First-principles data

We ran DFT (r2SCAN) on magnesium cadmium neptunium oxide (MgCd<sub>2</sub>NpO<sub>6</sub>) [P2<sub>1</sub>/c] and found that its sizes of spin moments (with spin-orbit coupling, Np) is 0.94 μB and its net spin moment (with spin-orbit coupling) is 0.95 μB per formula unit.

When sodium plutonium molybdenum oxide (NaPuMo<sub>2</sub>O<sub>8</sub>) [I-4] is calculated with r²SCAN+U, the sizes of spin moments (with spin-orbit coupling, Pu) is 4.28 μB and the net spin moment (with spin-orbit coupling) is 4.84 μB per formula unit.

We ran r²SCAN+rVV10 on Tl2CaNpS4 [P2/m] and found that its sizes of spin moments (with spin-orbit coupling, Np) is 2.78 μB.

When magnesium indium iridium oxide (Mg<sub>2</sub>InIrO<sub>6</sub>) [R3] is calculated with DFT (r2SCAN), the sizes of spin moments (with spin-orbit coupling, Ir) is 0.72 μB.

When cerium uranium plutonium nitride (CeU<sub>3</sub>Pu<sub>2</sub>N<sub>6</sub>) [C2/m] is calculated with DFT (r2SCAN), the sizes of spin moments (with spin-orbit coupling, Ce) is 0.48 μB, the sizes of spin moments (with spin-orbit coupling, Pu) is 4.14 μB and the net spin moment (with spin-orbit coupling) is 3.79 μB per formula unit.

We ran r²SCAN+rVV10 on Pb<sub>2</sub>CuO<sub>2</sub>IBr [Cm] and found that its sizes of spin moments (with spin-orbit coupling, Cu) is 0.53 μB.

We ran DFT (r2SCAN) on radium copper americium oxide (Ra<sub>2</sub>CuAmO<sub>6</sub>) [I4/mmm] and found that its sizes of spin moments (with spin-orbit coupling, Cu) is 0.52 μB and its sizes of spin moments (with spin-orbit coupling, Am) is 3.14 μB.

We ran DFT (r2SCAN) on intermetallic Ni<sub>5</sub>Pt<sub>6</sub>Ga [Immm] and found that its sizes of spin moments (with spin-orbit coupling, Pt) is 0.29 μB and its net spin moment (with spin-orbit coupling) is 6.13 μB per formula unit.

We ran DFT (r2SCAN) on intermetallic LaSc<sub>2</sub>Pt<sub>2</sub> [I4/mmm] and found that its sizes of spin moments (with spin-orbit coupling, La) is 0.05 μB and its net spin moment (with spin-orbit coupling) is 0.24 μB per formula unit.

We ran DFT (r2SCAN) on Hf4CoNi3 [Pmm2] and found that its sizes of spin moments (with spin-orbit coupling, Co) is 0.71 μB.

When rubidium manganese actinium bromide (RbMnAcBr<sub>6</sub>) [P-31c] is calculated with r²SCAN+U+rVV10, the sizes of spin moments (with spin-orbit coupling, Mn) is 4.58 μB.

We ran DFT (r2SCAN) on intermetallic Ni<sub>2</sub>Pt [Cmcm] and found that its sizes of spin moments (with spin-orbit coupling, Ni) is 0.86 μB, its sizes of spin moments (with spin-orbit coupling, Pt) is 0.38 μB and its net spin moment (with spin-orbit coupling) is 1.95 μB per formula unit.

We ran DFT (r2SCAN) on sodium nickel manganese telluride (NaNiMnTe<sub>3</sub>) [P2<sub>1</sub>/m] and found that its sizes of spin moments (with spin-orbit coupling, Ni) is 0.82 μB, its sizes of spin moments (with spin-orbit coupling, Mn) is 3.94 μB, its sizes of spin moments (with spin-orbit coupling, Te) is 0.12 μB and its net spin moment (with spin-orbit coupling) is 2.60 μB per formula unit.

We ran r²SCAN+rVV10 on francium americium telluride (FrAmTe<sub>2</sub>) [R-3m] and found that its sizes of spin moments (with spin-orbit coupling, Am) is 6.01 μB, its sizes of spin moments (with spin-orbit coupling, Te) is 0.14 μB and its net spin moment (with spin-orbit coupling) is 5.90 μB per formula unit.

When rubidium plutonium fluoride (RbPu<sub>2</sub>F<sub>8</sub>) [C2/m] is calculated with r²SCAN+U, the sizes of spin moments (with spin-orbit coupling, Pu) is 3.86 μB and the net spin moment (with spin-orbit coupling) is 8.68 μB per formula unit.

We ran r²SCAN+U on potassium indium plutonium chloride (KInPuCl<sub>5</sub>) [P-1] and found that its sizes of spin moments (with spin-orbit coupling, Pu) is 4.55 μB and its net spin moment (with spin-orbit coupling) is 4.86 μB per formula unit.